First-principles data

With rev-vdW-DF2, we obtain for an adlayer of AlF on Al-terminated D023-ZrAl3(110) (1.47 nm² cell) (remark: lies above a mixture of thinner and denser layers in rev-vdW-DF2) a mean Bader partial charge summed over each adsorbate, at 8.2 adsorbates per square nanometer of -0.11 e.
Calculations on gaseous RuCl(OH) (name: chloro(hydroxo)ruthenium) with G0W0@ωB97X-D3(BJ)//ωB97X-D3(BJ) (remark: not checked against measurements) yield an ionization energy of occupied level 7, counted from the highest, degenerate levels grouped of 11.8 eV, an ionization energy of occupied level 8, counted from the highest, degenerate levels grouped of 11.9 eV, an ionization energy of occupied level 9, counted from the highest, degenerate levels grouped of 12.0 eV, an ionization energy of occupied level 10, counted from the highest, degenerate levels grouped of 12.5 eV, an ionization energy of occupied level 11, counted from the highest, degenerate levels grouped of 12.9 eV and an ionization energy of occupied level 12, counted from the highest, degenerate levels grouped of 13.0 eV.
With spin-polarized r2SCAN+rVV10 on geometries relaxed without spin, we obtain for a slab of hexagonal wurtzite Al0.86B0.14N(0001) in contact on both sides with the N-terminated surface of short-circuited MoN(0001) electrodes (8-cation-layer monodomain film, minority cations ordered in zigzag chains, sharp interfaces, NiAs-structure MoN electrodes strained to the film lattice) (remark: the same calculation in r2SCAN+rVV10 missed its lab check; the electrode is strained by up to 6.4%; an electrode reconstructed; sensitive to spin; includes any change in the interface's bonding) a change in electron barrier height on polarisation reversal (pointing away from the electrode minus towards it) of 1.42 eV.
With r2SCAN-D4//ωB97X-D3(BJ), we obtain for the pre-reaction complex of the gas-phase protolysis Sn(CH3O)3(CH3) + CH3OH → Sn(CH3O)4 + CH4 (spin-zero state) (remark: not checked against measurements) a H(298 K) − ΣH(free reactants, 298 K) of -45.4 kJ mol⁻¹.
Calculations on the band of the Co-C stretch of CH bonded to two C and Co (mixed with the motion of the slab's own bonds; one mode per cell) at the reacting site after the step aniline → NHPh* + H* (aniline dissociates at a bond to H) on bare Co(0001) surface (supercell cross-section 0.8 nm²) with PBEsol (remark: such values missed their lab check in r2SCAN+rVV10; the product may have lower forms) yield a vibrational frequency in the harmonic approximation of 324 cm-1.
With RPBE on r2SCAN geometries, we obtain for osmium on the platinum sublattice at the γ_us configuration for (111) slip by 1/6[11-2] in cubic Pt in Fm-3m (remark: not checked against measurements) an E_seg at the site nearest the fault plane, negative for binding of 0.023 eV and a segregation energy at the lowest-energy site near the fault (negative = bound) of -0.034 eV.
Calculations on an O atom (neighbours Ga at 1.86 Å (which has 4 O), Ga at 1.87 Å (4 O), In at 2.17 Å (6 O)) in amorphous indium gallium oxide with an atomic In:Ga ratio of 1:5 (quenched, defect-free, sample ID 8, 1 eV broadening applied, energy calibrant: measured ZnO peak) with LAK with a full core hole on r2SCAN geometries (remark: such values missed their lab check; a learned potential made the glass) yield an O K-edge onset energy (σ = 0.25 Mb) of 532.46 eV, an O K-edge XAS centroid (528–548 eV) of 538.64 eV, an oxygen K-edge absorption peak energy (1st of 4 peaks) of 534.2 eV, an absorption peak position E_peak at the O K edge (peak 2 of 4) of 538.0 eV, an E_peak (O K-edge absorption, peak 3 of 4) of 544.7 eV and an E_peak (O K-edge XAS, peak 4 of 4) of 546.7 eV.
Calculations on a shorted capacitor of polar (Pca21) Hf0.5Zr0.5O2 (001) between W(110) electrodes (8 cation planes thick, ordered alloy, bcc W strained to fit the film, abrupt single-domain model, polarization counted from cubic fluorite, with Mo in place of the metal of the electrode's first plane at its top interface) with PBEsol on r2SCAN+rVV10 geometries (remark: not checked against measurements) yield an up-minus-down polarization difference in n-type SBH, averaged over both electrodes of -0.24 eV and an E_up − E_down per unit area of 0.16 J m⁻².
Calculations on an unsupported nanowire of diameter 0.63 nm with its axis along [100], made of tetragonal Ru2Al3 in I4/mmm (7-atom Al4Ru3 repeat unit) with r2SCAN (remark: magnetic here, unlike the bulk, perhaps spuriously) yield an average bond length change upon relaxation from the ideal cut of -2.6 % and a maximum wire width measured from nucleus to nucleus of 4.5 Å.
With LAK on r2SCAN geometries, we obtain for an O atom (bonded to 1 In and 2 Zn; to 2 In and 2 Zn without the defect; 3.00 Å from the defect) at an O vacancy holding one H (charge +1; as H on metal; the missing O was bonded to 1 Ga and 3 Zn; nearest metals Zn at 1.8 Å, Zn at 2.0 Å, Zn at 2.3 Å, Ga at 2.9 Å and Zn at 3.4 Å) in amorphous In-Ga-Zn oxide (In:Ga:Zn = 2:1:3) (remark: such values missed their lab check; a learned potential made the glass) a nuclear quadrupole coupling constant C_Q of ¹⁷O of 2.53 MHz.
With RPBE on r2SCAN geometries, we obtain for Bi substituting for vanadium in hexagonal VN in P-6m2 (rich limits from the elemental reference phases or the onset of spontaneous vacancy formation, neglecting secondary compound phases) (remark: not checked against measurements) a dissolution energy of Bi from bulk Bi (V-rich) of 9.17 eV and a dissolution energy of Bi from bulk Bi (N-rich) of 7.23 eV.
With r2SCAN, we obtain for a Ga atom (bonded to 4 O; to 5 O without the defect; 2.29 Å from the defect) at an O vacancy (charge +2; the missing O was bonded to 2 In and 2 Ga; nearest metals Ga at 2.2 Å, Ga at 2.3 Å, In at 2.3 Å, In at 2.4 Å and Ga at 3.6 Å) in amorphous indium gallium oxide with an atomic In:Ga ratio of 3:1 (remark: not checked against measurements; a learned potential made the glass; without the cell's charged background, about 0.2 eV higher per unit of positive charge; with the core hole its sign may differ) an initial-state Ga 1s core-level binding energy shift relative to the Ga average in the defect-free film of 0.01 eV and an initial-state Ga 1s core-level binding energy shift relative to the same atom in the defect-free structure of 0.24 eV.
Calculations on Si-substituted AlN (P63mc, Al-site dopant fraction 1.39%, dopant density 6.7×10²⁰ cm⁻³) (q = 0 dopants in a periodic supercell, undoped-host r2SCAN lattice parameters, site symmetry C_s, scalar-relativistic) with r2SCAN (remark: not checked against measurements; another form is close in energy, and other methods may prefer it; other states lie between the host-like edges) yield a calculated doping-induced band gap change between the host-like band edges of 0.013 eV.
With ωB97M-V//r2SCAN+rVV10, we obtain for the reaction O-Ta(NMe2)4* + NH3 → O-Ta(NH2)(NMe2)3* + HNMe2 (co-reactant's ligand exchange; following O-H* + Ta(NMe2)5 → O-Ta(NMe2)4* + HNMe2; the grafted Ta is bonded to one O of the surface) on α-cristobalite SiO2(101) with 4.9 single silanols per nm² (1.63 nm² cell) (remark: r2SCAN+rVV10 missed its lab check on barriers; a barrierless path may exist; a lower path may exist; the saddle may be that of another motion) an activation energy from the adsorbed state of 0.48 eV, an E_TS relative to separated reactants of -0.12 eV, a backward barrier from an intermediate of 0.83 eV and an overall activation energy, largest rise from any state to a later one, with desorption included of 1.20 eV.
Calculations on C on O's site with added H near the interface of amorphous Al2O3 on amorphous InGa3Zn2O8 (1.0 Å into the amorphous InGa3Zn2O8 from interface 1) with r2SCAN (remark: one site in one model; includes a wider rearrangement of the stack; the passivant doesn't stay bonded at the defect; not checked against measurements) yield an E_b(H) at constant q = +1 (vs. free H atom, E_b > 0 means bound) of 2.85 eV.
Calculations on a complex of an O-site vacancy and B substituting for Mg in MgO (charge +2, spin 1/2, about Cs symmetry, nucleus: Mg with 5 O at 2.03 to 2.21 Å, 3.05 Å from the atom with the most spin, mean of 2 alike) with PBEsol on HSE06 geometries yield a ²⁵Mg quadrupolar coupling constant C_Q of -6.29 MHz and a net spin within the atom's Voronoi cell of 0.140 electrons.
With r2SCAN-D4/SMD//B3LYP-D4 with no outer waters, we obtain for the aqueous equilibrium [Ce(H2O)8]³⁺ + SO3²⁻ ⇌ [Ce(SO3)(H2O)7]⁺ + H2O (ligand, in any protonation state: sulfite) (remark: the same calculation in ωB97M-V/SMD missed its lab check; the method's mean absolute error on like measurements is 10.1 log units; Ce's f orbital was held fixed, which can move it by several kJ/mol) a log10 of the stability constant at 25 °C of 18.3.
With r2SCAN+rVV10, we obtain for the etch step *Al + *NH2 + HCl(g) → *Al-Cl + NH3(g) (HCl turning NH2 into NH3; once the site has reacted with 2 HCl) on (10-10) face of AlN with no preadsorbed species (supercell cross-section 0.93 nm²) a length of the newly formed Al–Cl bond in the product of 2.23 Å.
With r2SCAN+rVV10, we obtain for Eu-doped monoclinic HfO2 (P21/c) with Eu on 18.8% of cation sites and charge-compensating vacancies on 4.69% of O sites (fully relaxed, single Hf26Eu6O61 SQS) a mean Born charge of europium of 3.96 e, a mean Born charge of hafnium of 5.05 e and a mean Born charge of oxygen of -2.54 e.
With ωB97M-V//ωB97X-D3(BJ), we obtain for the gas-phase dissociation NiH(dmamp) → NiH + dmamp (dmamp: 1-dimethylamino-2-methyl-2-propoxo) (remark: not checked against measurements) a ΔE_diss(0 K) of 3.60 eV.
With r2SCAN+rVV10, we obtain for the reaction Mg-O + HF → Mg-F + H-O of one molecule with one Mg-O bond in MgAl2O4 in the amorphous state (at one 2.12 Å bond picked for a low product, with the attacked Mg bonded to 5 O, and the leaving O to 1 Al and 3 Mg at angles of 83°, 88° and 128° to the bond, before the molecule comes) (remark: a learned potential made the glass) an atoms-in-molecules (AIM) charge on the Mg undergoing attack of 1.70 e and a Bader charge on the leaving O atom of -1.65 e.
Calculations on the reaction H2O* → OH* + H* on Ru(0001) precovered with 5.9 C2H5 per nm² (1.02 nm² cell) with optB88-vdW//rev-vdW-DF2 (remark: the same calculation in rev-vdW-DF2 missed its lab check on clean surfaces' barriers; it binds differently on the clean surface) yield a change in transition-state energy from the clean surface, with both energies relative to the gas of 0.23 eV.
With binary-encounter-Bethe (BEB) theory on G0W0 levels//ωB97X-D3(BJ), we obtain for gaseous SiF(NCO) (name: fluoro(isocyanato)silicon) (remark: not checked against measurements) a total electron ionization cross section at 100 eV of 8.45 Å², a total electron ionization cross section at 200 eV of 7.13 Å², a total electron ionization cross section at 500 eV of 4.41 Å² and a total electron ionization cross section at 1000 eV of 2.73 Å².
Calculations on a non-defective Hf-O bond near the HfO2-on-GaAs(110) interface (1.8 Å into the amorphous HfO2 from interface 1, the upper (110) face of GaAs against HfO2, total charge 0, reaction: Hf-O + H2 → Hf-H + H-O) with HSE06 (remark: one path at one site in one model; the products have a lower arrangement; not checked against measurements) yield a final-state energy relative to the isolated neutral site and gas-phase H2 of 1.30 eV.